Relaxed structures from a DFT study of Ga on P's site at the In core of the 30° Shockley partial in InP (F-43m)

They can include metastable forms and reference structures, such as a clean host or a free molecule. Learned potentials proposed many of the starting structures, and made any amorphous part.

The defect in the dipole's cell (GaIn288P287), relaxed in r2SCAN:
576
Lattice="22.3452 -20.4671 0.9988 21.172 20.4671 -0.9253 0 0 16.707" pbc="T T T"
P 13.007 9.778 -0.394
In 29.905 10.653 -0.355
In 27.541 7.24 -0.256
P 27.508 9.794 -0.261
In 15.432 10.629 -0.269
P 17.894 6.391 -0.216
P 25.14 6.382 -0.186
In 20.313 7.231 -0.181
P 20.282 9.787 -0.203
In 22.695 10.633 -0.201
P 15.463 13.191 -0.249
P 22.697 13.19 -0.168
In 17.885 14.042 -0.176
In 25.102 14.043 -0.204
P 22.813 2.972 -0.09
In 17.97 3.839 -0.142
In 25.218 3.826 -0.115
P 17.962 16.601 -0.091
P 25.128 16.598 -0.123
In 20.385 17.471 -0.067
In 15.863 0.443 0.042
P 13.524 -0.477 0.141
P 20.545 -0.426 0.056
P 27.982 -0.387 0.11
In 22.952 0.418 0.052
In 30.447 0.556 0.133
P 18.304 -3.823 0.21
P 25.625 -3.809 0.229
In 20.714 -2.977 0.183
In 13.551 -3.032 0.292
In 28.061 -2.952 0.302
P 30.53 -7.237 0.414
P 32.968 -3.784 0.418
In 11.177 -6.562 0.476
In 32.955 -6.349 0.502
P 11.228 -4.046 0.49
P 8.736 -7.273 0.611
In 6.346 -3.004 0.731
In 35.399 -2.975 0.809
P 6.391 -0.44 0.867
In 4.056 0.472 0.985
P 35.762 -0.422 1.13
P 42.963 -0.438 1.086
In 40.571 0.43 1.144
P 4.404 3.005 1.236
In 6.857 3.833 1.301
In 36.005 3.955 1.45
P 6.918 6.387 1.422
P 35.995 6.492 1.526
P 9.974 -0.635 1.628
P 33.587 3.26 1.644
In 9.358 7.199 1.624
In 33.603 0.753 1.652
P 11.893 2.92 1.72
In 31.133 7.311 1.687
P 31.128 9.854 1.721
In 11.796 10.654 1.678
P 14.246 6.378 1.774
P 28.748 6.426 1.832
P 16.651 9.788 1.831
In 26.306 10.638 1.837
In 14.305 3.823 1.853
In 28.802 3.87 1.899
P 21.523 6.381 1.915
In 16.668 7.23 1.862
In 23.934 7.228 1.903
P 23.901 9.785 1.885
In 19.071 10.634 1.885
P 19.089 13.193 1.916
P 26.302 13.193 1.87
In 21.503 14.047 1.93
P 19.184 2.978 1.967
P 26.42 2.975 1.977
In 21.598 3.825 1.986
P 21.564 16.605 2.017
In 23.975 17.472 1.992
P 24.191 -0.433 2.132
In 12.245 0.41 2.144
In 19.353 0.429 2.149
In 26.6 0.418 2.103
In 21.94 -16.614 2.23
P 16.951 -0.425 2.192
P 19.533 -17.477 2.265
P 22.005 -14.057 2.322
In 24.421 -13.207 2.335
In 22.006 -6.381 2.344
P 21.943 -3.827 2.274
In 17.108 -2.977 2.303
In 24.361 -2.985 2.291
In 17.228 -13.16 2.373
P 17.214 -10.612 2.413
P 24.444 -10.649 2.372
In 19.623 -9.776 2.368
In 26.865 -9.805 2.423
P 19.593 -7.223 2.356
P 26.861 -7.248 2.401
In 14.755 -6.398 2.442
P 14.712 -3.842 2.407
P 29.303 -3.84 2.403
In 29.284 -6.388 2.483
In 9.963 -3.1 2.473
In 31.779 -2.976 2.546
Ga 31.525 -0.436 2.468
P 31.725 -10.696 2.574
In 12.375 -9.808 2.552
P 12.358 -7.259 2.601
P 34.159 -7.244 2.627
In 7.532 -6.431 2.71
In 36.586 -6.405 2.825
P 7.559 -3.88 2.77
In 7.823 0.431 2.798
P 36.644 -3.841 2.897
In 39.089 -3.013 2.997
P 2.97 -0.435 3.093
In 0.58 0.437 3.149
P 39.338 -0.456 3.201
In 36.959 0.409 3.273
P 8.135 2.929 3.374
P 37.108 2.978 3.515
In 34.768 7.274 3.636
In 10.593 3.722 3.748
P 10.584 6.304 3.735
In 32.314 3.988 3.767
P 32.338 6.516 3.767
In 13.003 7.204 3.845
P 13.006 9.774 3.789
In 29.921 10.666 3.825
In 27.543 7.259 3.928
P 27.517 9.813 3.919
In 15.427 10.638 3.909
P 15.45 13.203 3.927
P 15.529 2.969 3.979
P 29.953 3.057 4.018
In 17.956 3.818 4.041
P 17.888 6.376 3.962
P 25.146 6.384 3.991
In 20.307 7.224 3.998
P 20.285 9.783 3.974
In 22.698 10.636 3.977
P 22.713 13.197 4.008
In 17.875 14.045 4.004
In 25.121 14.058 3.973
P 22.812 2.972 4.083
In 25.213 3.826 4.059
P 17.935 16.604 4.093
P 25.189 16.619 4.052
In 20.358 17.464 4.111
P 20.588 -0.435 4.223
In 15.665 0.425 4.243
In 22.986 0.42 4.213
P 23.126 -17.473 4.32
In 25.547 -16.612 4.332
P 27.634 -0.464 4.279
In 29.954 0.487 4.251
In 18.333 -16.619 4.366
P 25.622 -14.058 4.429
In 20.798 -13.203 4.417
P 23.207 -7.242 4.442
In 18.38 -6.392 4.448
P 18.323 -3.838 4.384
P 25.574 -3.846 4.4
In 20.727 -2.987 4.356
In 28.007 -3.004 4.437
P 13.224 -0.434 4.369
P 18.389 -14.059 4.452
In 28.048 -13.216 4.502
P 28.082 -10.657 4.524
P 20.812 -10.645 4.456
In 16 -9.795 4.514
In 23.227 -9.798 4.457
P 15.976 -7.244 4.513
In 25.627 -6.4 4.474
In 13.478 -2.985 4.474
P 13.599 -10.651 4.606
In 30.511 -9.816 4.644
P 30.523 -7.252 4.593
In 11.114 -6.354 4.664
In 32.959 -6.411 4.726
P 33.009 -3.863 4.666
P 11.059 -3.763 4.684
P 8.732 -7.249 4.79
In 6.434 -2.996 4.901
In 33.278 0.542 4.931
In 35.428 -3.001 5
P 6.736 -0.437 4.992
In 4.29 0.429 5.128
P 35.626 -0.439 5.29
P 42.858 -0.441 5.27
In 40.464 0.427 5.337
P 4.443 2.982 5.402
In 6.882 3.815 5.459
In 35.899 3.862 5.605
P 6.929 6.375 5.585
P 33.516 2.993 5.75
P 35.951 6.415 5.707
In 9.362 7.196 5.794
P 11.844 2.886 5.929
In 31.135 7.294 5.886
P 31.127 9.839 5.901
In 11.802 10.635 5.872
In 14.278 3.792 6.042
P 14.232 6.355 5.957
P 28.735 6.444 6.026
In 16.658 7.217 6.037
P 16.648 9.779 6.002
In 26.303 10.632 6.018
P 19.191 2.975 6.142
In 28.762 3.896 6.089
P 21.525 6.376 6.091
In 23.935 7.224 6.08
P 23.899 9.781 6.062
In 19.069 10.629 6.058
P 19.091 13.189 6.085
P 26.296 13.186 6.054
In 21.506 14.047 6.1
In 23.98 17.482 6.147
P 26.392 2.975 6.167
In 21.603 3.821 6.165
P 21.57 16.606 6.178
P 16.972 -0.437 6.289
P 24.113 -0.45 6.35
P 31.336 -0.432 6.293
In 19.368 0.425 6.285
P 19.505 -17.483 6.449
In 21.916 -16.615 6.412
In 26.493 0.419 6.357
P 21.993 -14.059 6.501
In 24.408 -13.202 6.514
P 24.438 -10.646 6.549
In 19.601 -9.799 6.549
P 19.576 -7.243 6.542
In 21.989 -6.398 6.526
P 14.712 -3.856 6.533
P 21.924 -3.843 6.461
In 17.105 -2.989 6.459
In 24.339 -3 6.471
In 17.184 -13.204 6.551
P 17.191 -10.648 6.598
In 26.862 -9.805 6.604
P 26.855 -7.248 6.576
In 14.758 -6.41 6.599
P 29.237 -3.843 6.569
In 31.658 -2.952 6.624
In 12.109 0.403 6.566
In 12.372 -9.822 6.688
P 12.359 -7.274 6.69
In 29.281 -6.401 6.659
P 31.727 -10.7 6.75
P 34.174 -7.27 6.835
In 7.526 -6.447 6.9
In 9.929 -3.099 6.913
In 36.589 -6.398 7.015
P 7.529 -3.9 6.992
P 36.638 -3.831 7.11
In 39.073 -2.988 7.185
P 2.994 -0.423 7.177
In 7.684 0.449 7.224
In 0.595 0.437 7.254
P 39.196 -0.424 7.387
In 36.767 0.456 7.466
P 8.092 2.966 7.576
P 9.935 -0.626 7.739
P 37.051 3.002 7.698
In 34.747 7.268 7.812
In 10.563 3.741 7.945
In 32.345 3.835 7.885
P 10.576 6.317 7.916
P 32.352 6.405 7.924
In 13.001 7.202 8.028
P 13.013 9.77 7.976
In 29.907 10.643 8.003
P 17.896 6.387 8.137
In 27.532 7.249 8.125
P 20.283 9.784 8.15
P 27.504 9.8 8.105
In 15.435 10.633 8.083
P 15.465 13.197 8.101
In 25.101 14.043 8.15
P 15.56 2.972 8.153
P 29.969 2.995 8.15
In 17.973 3.835 8.214
P 25.134 6.38 8.177
In 20.314 7.227 8.174
In 22.695 10.631 8.154
P 22.697 13.188 8.185
In 17.887 14.049 8.173
P 25.129 16.598 8.229
In 30.149 0.448 8.34
P 22.803 2.967 8.274
In 25.205 3.824 8.256
P 17.96 16.609 8.252
In 20.382 17.476 8.279
P 20.524 -0.436 8.42
P 27.759 -0.443 8.414
In 15.868 0.439 8.399
In 22.925 0.413 8.427
P 23.134 -17.475 8.482
In 18.292 -16.626 8.54
In 25.557 -16.614 8.488
In 20.703 -2.988 8.537
P 13.527 -0.48 8.497
P 18.374 -14.066 8.629
P 25.627 -14.058 8.594
In 20.784 -13.21 8.594
P 20.809 -10.652 8.633
In 23.223 -9.801 8.636
P 23.208 -7.245 8.619
In 18.36 -6.393 8.627
P 18.295 -3.836 8.564
P 25.567 -3.845 8.578
In 13.552 -3.034 8.647
In 27.987 -2.991 8.626
In 28.057 -13.224 8.669
P 28.088 -10.661 8.698
In 15.978 -9.801 8.691
P 15.952 -7.243 8.694
In 25.628 -6.401 8.652
P 13.568 -10.641 8.782
In 30.516 -9.812 8.818
P 30.524 -7.241 8.768
In 11.177 -6.565 8.83
P 11.228 -4.05 8.844
P 32.962 -3.761 8.772
In 32.944 -6.34 8.87
P 8.737 -7.282 8.966
In 6.346 -3.002 9.084
In 35.401 -2.937 9.193
P 6.393 -0.439 9.218
In 4.06 0.473 9.331
P 42.915 -0.428 9.414
In 40.504 0.425 9.448
P 35.581 -0.394 9.57
P 4.408 3.006 9.587
In 6.86 3.835 9.654
In 35.902 3.882 9.826
P 6.921 6.39 9.776
P 35.959 6.434 9.884
P 9.975 -0.636 9.982
P 33.502 3.109 10.004
In 9.36 7.203 9.978
In 31.149 7.262 10.025
In 11.795 10.666 10.037
P 11.894 2.919 10.075
P 14.249 6.372 10.131
P 31.132 9.815 10.065
In 14.307 3.818 10.208
P 28.758 6.391 10.19
In 16.67 7.229 10.214
P 16.655 9.787 10.181
P 23.899 9.785 10.242
In 19.073 10.636 10.235
In 26.302 10.644 10.198
P 26.3 13.198 10.226
P 19.186 2.975 10.327
P 26.426 2.968 10.343
In 28.822 3.83 10.272
P 21.522 6.379 10.273
In 23.932 7.227 10.266
P 19.091 13.195 10.263
In 21.504 14.05 10.28
In 23.975 17.476 10.341
P 31.245 -0.463 10.441
In 21.598 3.823 10.353
P 21.565 16.609 10.362
P 24.175 -0.442 10.508
In 12.246 0.409 10.498
In 19.356 0.426 10.52
In 26.575 0.413 10.501
P 19.506 -17.484 10.605
In 21.918 -16.62 10.575
P 21.929 -3.837 10.631
P 16.953 -0.428 10.553
P 21.995 -14.062 10.672
In 17.19 -13.193 10.729
In 24.413 -13.211 10.687
P 24.44 -10.653 10.724
In 19.605 -9.793 10.722
P 19.582 -7.238 10.711
In 21.994 -6.392 10.7
P 29.227 -3.846 10.746
In 17.107 -2.982 10.659
In 24.344 -2.994 10.652
In 33.498 0.653 10.696
P 17.197 -10.639 10.767
In 26.862 -9.809 10.777
P 26.852 -7.251 10.753
In 14.752 -6.406 10.795
In 29.276 -6.401 10.836
P 14.712 -3.848 10.761
In 9.962 -3.1 10.826
In 31.649 -2.964 10.8
P 31.727 -10.69 10.929
In 12.372 -9.823 10.903
P 12.356 -7.271 10.953
P 34.162 -7.226 10.983
In 7.531 -6.43 11.061
P 7.558 -3.88 11.123
In 36.595 -6.401 11.179
In 7.823 0.432 11.151
P 36.657 -3.84 11.256
In 39.101 -3.007 11.349
P 2.965 -0.431 11.432
P 39.362 -0.456 11.545
In 0.573 0.44 11.469
In 36.973 0.383 11.621
P 8.135 2.93 11.727
P 37.091 2.965 11.873
In 34.771 7.274 11.991
In 10.593 3.723 12.101
In 32.376 3.982 12.133
P 10.584 6.305 12.088
P 32.345 6.513 12.127
P 13.01 9.775 12.137
In 13.003 7.205 12.197
In 29.924 10.659 12.162
P 15.528 2.967 12.334
P 30.037 2.969 12.345
P 17.887 6.377 12.316
P 25.153 6.379 12.348
In 27.553 7.247 12.277
P 20.283 9.786 12.327
P 27.521 9.803 12.269
In 15.431 10.634 12.259
In 22.696 10.641 12.331
P 15.458 13.196 12.276
In 25.118 14.064 12.327
P 22.825 2.972 12.447
In 17.954 3.82 12.396
In 25.23 3.819 12.429
In 20.304 7.228 12.353
P 22.71 13.201 12.361
In 17.881 14.041 12.354
P 17.948 16.599 12.44
P 25.186 16.625 12.404
In 20.367 17.465 12.46
P 27.748 -0.451 12.625
P 20.609 -0.43 12.593
In 15.662 0.424 12.6
In 23.014 0.421 12.605
In 30.138 0.389 12.58
P 23.124 -17.47 12.658
In 18.31 -16.622 12.709
In 25.546 -16.608 12.678
P 18.327 -3.835 12.74
In 20.732 -2.983 12.718
P 13.222 -0.436 12.724
P 18.386 -14.06 12.802
P 25.626 -14.052 12.779
In 20.795 -13.204 12.767
P 20.812 -10.644 12.808
In 23.228 -9.795 12.81
P 23.21 -7.238 12.796
In 18.383 -6.389 12.803
In 25.631 -6.397 12.832
P 25.571 -3.842 12.758
In 13.478 -2.986 12.827
In 27.995 -2.996 12.817
In 28.052 -13.206 12.854
P 28.09 -10.645 12.877
In 16.002 -9.794 12.867
P 15.978 -7.242 12.867
P 30.535 -7.223 12.943
P 32.988 -3.728 12.945
P 13.602 -10.65 12.959
In 30.52 -9.796 12.997
In 11.114 -6.356 13.013
In 32.955 -6.314 13.043
P 11.059 -3.765 13.036
P 8.732 -7.254 13.136
In 6.431 -2.994 13.253
P 6.73 -0.434 13.343
In 35.461 -2.972 13.357
In 4.282 0.432 13.474
In 33.601 0.647 13.505
P 42.902 -0.443 13.61
In 40.523 0.436 13.66
P 35.868 -0.464 13.767
P 4.44 2.986 13.751
In 6.88 3.817 13.81
P 6.93 6.378 13.937
In 35.956 3.911 13.982
P 35.984 6.458 14.066
In 9.362 7.203 14.145
P 33.573 3.119 14.196
In 31.134 7.321 14.224
P 31.127 9.861 14.248
In 11.798 10.659 14.203
P 11.841 2.886 14.281
P 14.231 6.355 14.309
In 14.275 3.792 14.395
In 28.827 3.851 14.408
P 21.525 6.382 14.444
P 28.757 6.411 14.359
In 16.656 7.218 14.39
In 23.936 7.227 14.43
P 16.648 9.778 14.356
P 23.9 9.784 14.413
In 19.068 10.63 14.412
In 26.305 10.633 14.364
P 19.091 13.189 14.44
P 26.295 13.187 14.404
P 19.192 2.979 14.496
P 26.44 2.969 14.523
In 21.604 3.826 14.518
In 21.505 14.049 14.455
P 21.57 16.608 14.534
In 23.979 17.484 14.502
P 16.974 -0.433 14.644
In 19.369 0.429 14.641
P 24.223 -0.427 14.717
P 31.512 -0.347 14.652
In 26.644 0.416 14.749
P 19.519 -17.473 14.782
In 21.927 -16.608 14.754
P 22.004 -14.05 14.849
P 21.947 -3.825 14.819
In 17.108 -2.984 14.813
In 24.366 -2.981 14.841
In 17.214 -13.177 14.905
In 24.417 -13.191 14.865
P 24.449 -10.634 14.9
In 19.618 -9.781 14.903
P 19.591 -7.225 14.896
P 26.874 -7.228 14.93
In 22.005 -6.381 14.883
P 14.714 -3.85 14.886
P 29.277 -3.806 14.924
In 12.104 0.403 14.918
P 17.209 -10.623 14.952
In 12.376 -9.812 15.037
In 26.873 -9.788 14.957
P 12.361 -7.265 15.041
In 14.761 -6.404 14.952
In 29.301 -6.369 15.014
In 31.699 -2.889 14.987
P 31.728 -10.692 15.101
P 34.167 -7.239 15.145
In 7.526 -6.447 15.247
P 7.527 -3.9 15.342
In 9.927 -3.099 15.265
In 36.596 -6.412 15.364
P 36.66 -3.853 15.453
In 39.096 -3.002 15.536
P 3.002 -0.422 15.532
In 0.605 0.441 15.612
In 7.677 0.449 15.577
P 39.388 -0.453 15.757
In 37.03 0.467 15.829
P 8.088 2.966 15.928
P 37.13 3.021 16.05
P 9.93 -0.626 16.091
In 34.777 7.316 16.162
In 10.56 3.742 16.297
In 32.37 3.992 16.262
P 10.574 6.319 16.267
P 32.361 6.528 16.292
In 12.997 7.209 16.374
P 15.558 2.975 16.505
P 30.026 3.064 16.513
P 23.135 -17.47 16.832
In 25.559 -16.612 16.84
In 18.355 -16.601 16.893
P 25.629 -14.055 16.946
In 20.812 -13.19 16.947
P 18.406 -14.042 16.982
In 28.058 -13.221 17.021
P 20.829 -10.632 16.986
In 15.995 -9.776 17.043
In 23.243 -9.781 16.988
P 15.962 -7.222 17.047
P 23.233 -7.222 16.972
In 18.372 -6.378 16.98
In 25.655 -6.37 17.009
P 28.09 -10.658 17.051
P 13.582 -10.6 17.136
In 30.517 -9.806 17.171
